We ran TASK on CaAl2S4 (I422, tetragonal) (uniaxial strain ∥ [100]: -1.6%) and found that its CBM effective mass is 0.54 m_e.
When LiSr2AuO4 (P4/mmm, tetragonal) is calculated with DFT (PBEsol), the CBM effective mass is 1.06 m_e.
We ran DFT (PBEsol) on ZnWO4 (P2/c) (+2% biaxial strain in the (010) plane, other dimensions held) and found that its CBM effective mass is 1.53 m_e.
When Mg3Cd2ZnSe6 (P3m1, trigonal) is calculated with DFT-LDA, the CBM effective mass is 0.12 m_e.